Computed values

When a ruthenium atom occupying a lanthanum lattice site in rhombohedral perovskite LaAlO3 is calculated with r²SCAN, the shortest Ru–O bond length, q = -2 is 2.57 angstrom, the off-centre displacement of the Ru atom at charge -2 is 0.03 angstrom, the shortest Ru–O bond length, q = -3 is 2.11 angstrom and the off-centre displacement of the Ru atom at charge -3 is 1.62 angstrom. When a ruthenium atom occupying a magnesium lattice site in normal spinel MgAl2O4 is calculated with HSE, the shortest Ru–O bond length, q = 0 is 2.06 angstrom, the off-centre displacement of the Ru atom at charge 0 is 0.00 angstrom, the shortest Ru–O bond length, q = -1 is 2.12 angstrom and the off-centre displacement of the Ru atom at charge -1 is 0.01 angstrom.